| formula | space group | theory | bulk modulus [GPa] |
|---|---|---|---|
| C6H8Be2F6N4 | C2/c | r²SCAN+rVV10 | 26 |